{"compound": "monoclinic Ca2Ru2BP2", "space_group": "C2/m", "system": "99Ru Mössbauer spectrum", "method": "r2SCAN", "Ru IS vs. Ru metal [mm/s]": -0.12, "Mössbauer quadrupole coupling of ruthenium [mm/s]": 0.36, "principal component of the electric field gradient at the ruthenium site [×10²¹ V/m²]": 4.66, "asymmetry parameter of the electric field gradient at Ru": 0.09}
{"compound": "Nb2CrRu", "space_group": "Fm-3m", "system": "99Ru Mössbauer spectrum", "method": "r2SCAN", "Ru IS vs. Ru metal [mm/s]": 0.20, "Mössbauer quadrupole coupling of ruthenium [mm/s]": 0.00}
{"compound": "orthorhombic Ca2RuZn2", "space_group": "Immm", "system": "99Ru Mössbauer spectrum", "method": "r2SCAN", "Ru IS vs. Ru metal [mm/s]": -0.31, "Mössbauer quadrupole coupling of ruthenium [mm/s]": 0.45, "principal component of the electric field gradient at the ruthenium site [×10²¹ V/m²]": 5.83, "asymmetry parameter of the electric field gradient at Ru": 0.27}
{"compound": "cubic Co7Ru", "space_group": "Fm-3m", "system": "99Ru Mössbauer spectrum", "method": "r2SCAN", "Ru IS vs. Ru metal [mm/s]": 0.03, "Mössbauer quadrupole coupling of ruthenium [mm/s]": 0.00}
{"compound": "Heusler Ru2TaAl", "space_group": "Fm-3m", "system": "99Ru Mössbauer spectrum", "method": "r2SCAN", "Ru IS vs. Ru metal [mm/s]": -0.27, "Mössbauer quadrupole coupling of ruthenium [mm/s]": 0.00}
{"compound": "Y2RuPdGa4", "space_group": "Amm2", "system": "99Ru Mössbauer spectrum", "method": "r2SCAN", "Ru IS vs. Ru metal [mm/s]": -0.33, "Mössbauer quadrupole coupling of ruthenium [mm/s]": -0.19, "principal component of the electric field gradient at the ruthenium site [×10²¹ V/m²]": -2.43, "asymmetry parameter of the electric field gradient at Ru": 0.14}
{"compound": "hexagonal Zr3RuAl3Si2", "space_group": "P-62m", "system": "99Ru Mössbauer spectrum", "method": "r2SCAN", "Ru IS vs. Ru metal [mm/s]": -0.15, "Mössbauer quadrupole coupling of ruthenium [mm/s]": 0.15, "principal component of the electric field gradient at the ruthenium site [×10²¹ V/m²]": 1.88, "asymmetry parameter of the electric field gradient at Ru": 0.00}
{"compound": "monoclinic CaLa4Ru", "space_group": "P21/m", "system": "99Ru Mössbauer spectrum", "method": "r2SCAN", "Ru IS vs. Ru metal [mm/s]": 0.23, "Mössbauer quadrupole coupling of ruthenium [mm/s]": -0.48, "principal component of the electric field gradient at the ruthenium site [×10²¹ V/m²]": -6.19, "asymmetry parameter of the electric field gradient at Ru": 0.88}
{"compound": "rhombohedral Y4MgRu2Zn", "space_group": "R-3m", "system": "99Ru Mössbauer spectrum", "method": "r2SCAN", "Ru IS vs. Ru metal [mm/s]": 0.01, "Mössbauer quadrupole coupling of ruthenium [mm/s]": -0.04, "principal component of the electric field gradient at the ruthenium site [×10²¹ V/m²]": -0.56, "asymmetry parameter of the electric field gradient at Ru": 0.00}
{"compound": "orthorhombic K2RuO4", "space_group": "Pnma", "system": "99Ru Mössbauer spectrum", "method": "r2SCAN", "Ru IS vs. Ru metal [mm/s]": 0.47, "Mössbauer quadrupole coupling of ruthenium [mm/s]": 0.04, "principal component of the electric field gradient at the ruthenium site [×10²¹ V/m²]": 0.53, "asymmetry parameter of the electric field gradient at Ru": 0.48}
{"compound": "cubic BaRuZn3", "space_group": "Pm-3m", "system": "99Ru Mössbauer spectrum", "method": "r2SCAN", "Ru IS vs. Ru metal [mm/s]": -0.31, "Mössbauer quadrupole coupling of ruthenium [mm/s]": 0.00}
{"compound": "hexagonal RuTa3S6", "space_group": "P6322", "system": "99Ru Mössbauer spectrum", "method": "r2SCAN", "Ru IS vs. Ru metal [mm/s]": -0.68, "Mössbauer quadrupole coupling of ruthenium [mm/s]": 0.27, "principal component of the electric field gradient at the ruthenium site [×10²¹ V/m²]": 3.47, "asymmetry parameter of the electric field gradient at Ru": 0.00}
{"compound": "tetragonal CaCoRuC2", "space_group": "I-4m2", "system": "99Ru Mössbauer spectrum", "method": "r2SCAN", "Ru IS vs. Ru metal [mm/s]": -0.06, "Mössbauer quadrupole coupling of ruthenium [mm/s]": 0.80, "principal component of the electric field gradient at the ruthenium site [×10²¹ V/m²]": 10.4, "asymmetry parameter of the electric field gradient at Ru": 0.00}
{"compound": "tetragonal Y2RuGaC", "space_group": "P4/mmm", "system": "99Ru Mössbauer spectrum", "method": "r2SCAN", "Ru IS vs. Ru metal [mm/s]": -0.12, "Mössbauer quadrupole coupling of ruthenium [mm/s]": -1.82, "principal component of the electric field gradient at the ruthenium site [×10²¹ V/m²]": -23.5, "asymmetry parameter of the electric field gradient at Ru": 0.00}
{"compound": "RuO2F2", "space_group": "P41212", "system": "99Ru Mössbauer spectrum", "method": "r2SCAN", "Ru IS vs. Ru metal [mm/s]": 0.33, "Mössbauer quadrupole coupling of ruthenium [mm/s]": -0.17, "principal component of the electric field gradient at the ruthenium site [×10²¹ V/m²]": -2.19, "asymmetry parameter of the electric field gradient at Ru": 0.61}
{"compound": "PrRuO3", "space_group": "Pnma", "system": "99Ru Mössbauer spectrum", "method": "r2SCAN", "Ru IS vs. Ru metal [mm/s]": -0.62, "Mössbauer quadrupole coupling of ruthenium [mm/s]": -0.96, "principal component of the electric field gradient at the ruthenium site [×10²¹ V/m²]": -12.4, "asymmetry parameter of the electric field gradient at Ru": 0.59}